| Compound | Symmetry | System | Functional | Remark | Result |
|---|---|---|---|---|---|
| clean Ru(0001) | - | band of the symmetric Ru-Si stretch of SiH bonded to three Ru (one mode per cell) at the reacting site before the step SiH2* → SiH* + H* (earlier: SiH4 dissociates at its bond to H, then the fragment gives H to the face), slab model with a cell area of 1.0 nm² | DFT-PBEsol | such values missed their lab check in r2SCAN+rVV10; one H had left the Si atom beforehand, which the equation doesn't show | vibrational frequency in the harmonic approximation 424 cm-1 |
| HfF4 (100) | - | ligand transfer F* + GaCl3 → Cl* + GaFCl2, which hands Cl to a top Hf atom (originally bonded to 6 F), in-plane supercell area: 1.52 nm2 | transition-state theory on r2SCAN+rVV10 | this method missed its lab check on barriers; a higher saddle may lie on the way; the products lie above the transition state | log10 of the unimolecular rate constant in s⁻¹ at 150 °C, adsorbed state to transition state 6.8; log10 of the unimolecular rate constant in s⁻¹ at 250 °C, adsorbed state to transition state 7.8; log10 of the unimolecular rate constant in s⁻¹ at 350 °C, adsorbed state to transition state 8.5 |
| amorphous In-Ga-O with In:Ga = 2:1 | - | In atom (bonded to 6 O; 2.70 Å from the defect) at interstitial H (charge -1; as a hydroxyl; nearest metals Ga at 2.4 Å, In at 2.7 Å, In at 2.8 Å, Ga at 2.8 Å and In at 3.0 Å) | LAK on r2SCAN geometries | such values missed their lab check, which had only other elements; a learned potential made the glass; it may ionize in a larger cell; metals trap two of the electrons, and in HSE06 such forms are almost never as stable as charge +1 | quadrupole coupling constant C_Q of ¹¹⁵In 291 MHz |
| hydroxylated α-cristobalite SiO2(101) (single silanols, 4.9 OH/nm²) | - | band of the Si-O stretch of OH bonded to Si (mixed with the motion of the slab's own bonds; bend of OH bonded to Si; the higher in wavenumber of 2 such; 2 modes per cell) at the reacting site after the step O-MoCl4* + N2H4 → O-MoCl3(NHNH2)* + HCl (earlier: MoCl5 binds at O-H and loses Cl as HCl), slab model with a cell area of 1.6 nm² | rev-vdW-DF2 | not checked against measurements; the product may have lower forms | surface-normal component of the infrared intensity per cell 270 km/mol |
| 4H-SiC | P63mc | interstitial Pt, 4H polytype, charge -2, atom: Si with 2 C at 1.83 to 1.87 Å, 1 Pt at 2.15 Å and 3 Si at 2.42 to 2.59 Å, 2.1 Å from the defect | DFT-r2SCAN | - | QTAIM atomic charge of Si in the ground state 1.68 e; Δq_Bader(Si) relative to the pristine bulk -1.06 e |
| metal-ferroelectric-metal stack of (111)-oriented Pca2_1 Hf0.5Zr0.5O2 and Rh(111) electrodes at zero bias | - | 6 cation planes thick, ordered alloy, fcc Rh strained to fit the film, abrupt single-domain model, polarization counted from cubic fluorite, with 1/2 N added for each outermost cation at its top interface, polarized away from the top interface | r2SCAN+rVV10 | not checked against measurements | polarisation perpendicular to the film for its central atomic structure at E = 0, relative to Fm-3m fluorite 26.4 μC/cm2; electric displacement D at the film center 24.9 μC/cm2; mid-film ε_⊥ (vs. bulk clamped to the film's in-plane lattice) 0.1 %; mean out-of-plane polar cation–anion displacement δ_z in the bulk crystal 0.17 Å |
| clean GaAs(110) surface | - | surface Ga atom (bonded to 3 As, and to Cl and Zr of the adsorbate; 0.6 Å below the adsorbate-free surface's top heavy atom) beside intact adsorbed ZrCl4, surface concentration Γ = 0.74 nm⁻² | HSE06 ΔSCF on r2SCAN+rVV10 geometries | its lab check passed, but had no case like this; its calibration, in a metal, may not carry over | E_B(Ga 2p3/2) (adsorbate-free surface E_vac = 0, calibrated to one experimental line) 1122.13 eV |
| adsorbate-free AlN(11-20) | - | reaction C3H8(g) → CH(CH3)2* + H* (dissociative adsorption; CH(CH3)2 goes to the Al atom and H to the N atom) at two bonded surface atoms (bare Al and bare N), computational cell spanning 1.07 nm^2 | HSE06-D3(BJ)//r2SCAN+rVV10 | not checked against measurements | E_ads before reaction (negative = bound) -0.65 eV; product energy relative to the isolated reactants -0.73 eV |
| GaN | - | N-P pair (N_i–P_N), charge 0, spin 1/2, about Cs symmetry, nucleus: P with 1 N at 1.61 Å and 4 Ga at 2.17 to 2.67 Å, part of the defect and with the most spin | r2SCAN on HSE06 geometries | - | spin density integrated over the atom's Voronoi cell 0.587 electrons |
| AlI3 on the Al-precovered (3.9 atoms nm⁻²), Al/Ir-terminated IrAl(110) surface | - | periodic surface cell of 1.02 square nanometres | r2SCAN+rVV10//rev-vdW-DF2 | the same calculation in rev-vdW-DF2 missed its lab check on clean surfaces; it may split as it lands | energy of adsorption (negative = exothermic) -2.74 eV; E_ads − E_ads(clean surface), positive if weaker 0.87 eV |
| β-Si3N4 | P63/m | C on N's site next to interstitial H, on the N site with 3 Si neighbours at a mean 1.73 Å, net spin 0 μB at charge +2 and 1 μB at charge +1, in a metastable form at charge +1 | HISS | one charge is never the lowest (negative U); the pair isn't bound at some charges | ΔQ (+2/+1) 3.39 amu^½ Å; maximum displacement of any atom between the q = +2 and q = +1 geometries 0.61 Å |
| TiN | Fm-3m | periodically ordered alloy containing 1 Hf_Ti per 8 Ti lattice sites, neutral Ti7HfN8 cell of symmetry Fm-3m | DFT-r2SCAN | good to about 1 Å³ | misfit volume per Hf solute atom with respect to the pure host 4.9 Å3 |
| Si(100)-2×1 surface saturated with H–Si–Si–OH dimers, all oriented the same way within a row | - | C atom (bonded to 3 H and B; one of 3 alike) of intact adsorbed BMe3, surface concentration Γ = 0.85 nm⁻² | r2SCAN on r2SCAN+rVV10 geometries | the surface is metastable, as it has a lower form | atoms-in-molecules (AIM) charge on C in the ground state -0.58 e; net Bader charge of the core-ionized carbon atom, core-hole charge included -1.34 e; Bader electron gain ΔN of the adsorbate in response to core ionization (overestimates the transferred charge) 0.09; spread of the C 1s initial-state shifts across like atoms (highest minus lowest) 0.32 eV |
| the aqueous equilibrium [Cr(C4H5O6)(H2O)4]²⁺ ⇌ [Cr(C4H4O6)(H2O)4]⁺ + H⁺ | - | ligand, in any protonation state: L-tartrate | r2SCAN-D4/SMD//B3LYP-D4 with 12 explicit outer waters | the same calculation in ωB97M-V/SMD missed its lab check; the method's mean absolute error on like measurements is 2.6 log units | pKa (25 °C) -1.0 |
| amorphous In-Ga-O with In:Ga = 1:2 | - | O atom (of a hydroxyl; neighbours Ga at 2.09 Å (which has 5 O), In at 2.23 Å (5 O), In at 2.35 Å (6 O); H at 1.007 Å; 1.01 Å from the defect) at interstitial H (charge +1; as a hydroxyl; nearest metals Ga at 2.3 Å, In at 2.4 Å, In at 2.6 Å, Ga at 2.7 Å and In at 2.9 Å), broadening width 1 eV, energies corrected to reproduce the experimental peak in ZnO | r2SCAN with half a core hole | such values missed their lab check; a learned potential made the glass | X-ray absorption onset E_onset at the O K edge (0.25 Mb criterion) 533.04 eV; center of mass of the O K-edge XAS spectrum between 528 and 548 eV 540.18 eV; energy of the 1st of 4 peaks in the oxygen K-edge X-ray absorption spectrum 534.3 eV; O K-edge NEXAFS peak energy (2nd peak out of 4) 536.1 eV; energy of the 3rd of 4 absorption maxima at the oxygen K edge 540.1 eV; 4th peak energy in O K-XANES (of 4 peaks) 542.8 eV |
| Ta(NtBu)(NEt2)3 adsorbed on hydroxylated β-Ga2O3(010), with 5.8 terminal OH and 5.8 bridging OH per nm² | - | adsorbed without dissociation, 0.49/nm² | r2SCAN+rVV10 | not checked against measurements; at best metastable, as a reacted form is lower in r2SCAN+rVV10 | adsorption energy, defined as E(adsorbate/surface) − E(surface) − E(free adsorbate) -1.45 eV |
| W2C | P-31m | Ta impurity, chemical potentials bounded by the elemental phases or spontaneous vacancy formation, competing compounds not considered | optB86b-vdW on r2SCAN geometries | not checked against measurements | equilibrium activation energy for diffusion by the interstitial mechanism, relative to its most stable site (W-rich limit) 8.00 eV; equilibrium activation energy for diffusion by the interstitial mechanism, relative to its most stable site (C-rich limit) 8.08 eV |
| amorphous In-Ga oxide (In:Ga = 1:5) | - | Ga atom (bonded to 4 O; 3.61 Å from the defect) at an O vacancy (charge 0; the missing O was bonded to 3 Ga; nearest metals Ga at 1.5 Å, Ga at 1.7 Å, Ga at 1.9 Å, Ga at 3.6 Å and Ga at 3.6 Å) | DFT-r2SCAN | such values missed their lab check; a learned potential made the glass | NQCC C_Q for Ga-71 -17.3 MHz; EFG asymmetry parameter η 0.14 |
| HfS2 (P-3m1) with Nb on 11.1% of the Hf sites (1.7×10²¹ cm⁻³) | - | bulk layered crystal, periodic array of neutral dopants, at the undoped r2SCAN+rVV10 lattice, no spin-orbit coupling | LAK on r2SCAN+rVV10 geometries | not checked against measurements; its carriers are neither clearly free nor bound; the conduction band edge is ill-defined | dopant-induced energy shift of the lowest level arising from conduction-band-edge splitting in the majority-spin channel -0.708 eV; spectral weight of the lowest level arising from conduction-band-edge splitting in the majority-spin channel 44 %; doping-induced shift of the second-lowest majority-spin CBM sublevel -0.093 eV; share of spectral weight in the second-lowest sublevel of the split CBM, majority spin 12 %; majority-spin shift of the third-lowest conduction-band-edge sublevel upon doping 0.317 eV; majority-spin spectral weight of the third-lowest split conduction-band-edge level 41 % |
| InAl3As4 | P-43m | interstitial Zn, an ordered alloy | DD-RSH-CAM | - | nearest-neighbour distance d_NN of Zn (neighbour: As), charge +2 2.47 Å; nearest-neighbour distance d_NN of Zn (neighbour: Al), charge 0 2.60 Å |
| (Mg, Zr)-codoped w-AlN with Mg on 16.7% and Zr on 16.7% of cation sites | - | (0001) epitaxial film, biaxial strain of +3%, alloy modelled by one Al32Mg8Zr8N48 SQS, spatially uniform P reversal passing through hexagonal BN-like layers | r2SCAN+rVV10 | not checked against measurements | energy barrier to polarisation reversal, ΔE_b 90.9 meV per formula unit; energy difference between the reversed and initial states at fixed dopant positions -6.0 meV per formula unit; half of the polarisation reversal 2P_s along the c-axis 94.2 μC/cm2 |
| the reactant complex of the gas-phase protolysis Ta(N(CH3)2)5 + CH3OH → Ta(N(CH3)2)4(CH3O) + HN(CH3)2 | - | singlet | ωB97X-D3(BJ) | - | entropy relative to the separated reactants at 298 K and 1 bar -176.5 J/(mol K); Hirshfeld charge of the first reactant fragment -0.19 e |
| H/Ge(100)-(2×1) with H-Ge-Ge-H dimers | - | etch step (*Ge)2(*GeH)Ge(NH2) + H2O(g) → (*Ge)2Ge(NH2)(OH) + *GeH2 (H2O breaking the Ge-Ge dimer bond), lateral cell size: 1.28 nm² | HSE06-D3(BJ)//r2SCAN+rVV10 with a ωB97M-V cluster correction | not checked against measurements | E_ads of the reactant (negative if bound) -0.40 eV; ΔE (separated reactants → product) -0.20 eV |
| perovskite cell of 8 CaTiO3 units with co-substitution of 2 Ca by Na and 2 Ti by Ta | - | one quasi-random structure, cell and atomic positions fully optimized | DFT-PBEsol | not checked against measurements; the perovskite cell's tilts and polarity may come from its cation order | total energy relative to the perovskite end members (0.75 CaTiO3 + 0.25 NaTaO3) 36.5 meV per formula unit |
| reaction Mo((CH3)3CN)2(HN(CH3)2)(NH)* → Mo((CH3)3CN)2(NH)* + HN(CH3)2* on Mo/N-terminated β-Mo2N(001) | - | - | r2SCAN+rVV10//rev-vdW-DF2 | this method puts whole depositions too far uphill | energy of reaction with all species adsorbed separately -0.84 eV |
| InN | - | substitutional C on the In site (C_In), charge state +1, off-center C, free-carrier scattering neglected, defect concentration 1×10²⁰ cm⁻³ | PBEsol (partly with r2SCAN force constants) + T-matrix and Boltzmann transport | the same calculation in r2SCAN missed its lab check on dopants that give free carriers; the defect's scattering is probably a little low; from a small supercell, whose images affect the defect strongly; the host's gap nearly or wholly closes in this functional | average inverse relaxation time for phonon-defect scattering at 0.5 THz (force-constant change ΔK only) 0.19 ns⁻¹; average inverse relaxation time for phonon-defect scattering at 1 THz (force-constant change ΔK only) 7.0 ns⁻¹; average inverse relaxation time for phonon-defect scattering at 1.5 THz (force-constant change ΔK only) 110 ns⁻¹; average inverse relaxation time for phonon-defect scattering at 2 THz (force-constant change ΔK only) 59 ns⁻¹; average inverse relaxation time for phonon-defect scattering at 3 THz (force-constant change ΔK only) 93 ns⁻¹; average inverse relaxation time for phonon-defect scattering at 4 THz (force-constant change ΔK only) 98 ns⁻¹ |
| antipolar Pbca phase of ZrO2 with Be substituted on 3.12% of the cation sites and 1.56% of the O sites vacant for charge compensation | - | epitaxially strained to the (111) plane of the polar phase at 0% biaxial strain, in its own lowest-energy orientation, single Zr31BeO63 SQS | r2SCAN+rVV10 | not checked against measurements | shortest pseudocubic lattice parameter 5.047 Å; pseudocubic lattice parameter b_pc, with a_pc ≤ b_pc ≤ c_pc 5.093 Å; largest of the three pseudocubic cell lengths 5.271 Å |
| monoclinic As2Te3 | - | substitutional Ba on the As site (Ba_As), Wyckoff letter i, multiplicity 4, bonded to 3 Te, mean bond length 2.67 Å | r2SCAN+rVV10 | - | nearest-neighbour distance d_NN of Ba (neighbour: Te), charge +1 3.30 Å; Ba dopant offset from the lattice site at q = +1 0.58 Å; nearest-neighbour distance d_NN of Ba (neighbour: As), charge -1 3.28 Å; Ba dopant offset from the lattice site at q = -1 0.88 Å |
| hexagonal La2O3 | - | substitutional Zn on the La site (Zn_La), charge +1, spin 1, about Cs symmetry, nucleus: La with 7 O at 2.34 to 2.79 Å, 2.79 Å from the atom with the most spin, mean of 2 alike | PBEsol on HSE06 geometries | a lower, rearranged state exists | spin density integrated over the atom's Voronoi cell -0.005 electrons |
| monoclinic ZrO2 | - | substitutional Au on the Zr site (Au_Zr), charge -3, atom: Zr with 7 O at 1.97 to 2.39 Å and 1 Au at 2.84 Å, 2.8 Å from the defect | HSE06 ΔSCF on r2SCAN geometries | such values missed their lab check, which had only other elements | Zr 3d core-level binding energy shift from the defect-free crystal -0.68 eV |
| amorphous In-Ga-O with In:Ga = 3:1 | - | Ga atom (bonded to 6 O; 3.88 Å from the defect) at an O vacancy holding two H (charge 0; as two H on metals; the missing O was bonded to 4 In; nearest metals In at 2.2 Å, In at 2.2 Å, In at 2.2 Å, In at 2.4 Å and In at 3.7 Å) | DFT-r2SCAN | such values missed their lab check; a learned potential made the glass | NQCC C_Q for Ga-71 13.1 MHz; EFG asymmetry parameter η 0.53 |
| reaction Al(iPr-amd)I2* → Al(iPr-amd)I* + I* on Al/Cu-terminated θ-CuAl2(101) | - | iPr-amd: N,N'-diisopropylacetamidinate | rev-vdW-DF2 | this method puts whole depositions too far uphill | energy of reaction with all species adsorbed separately -0.44 eV |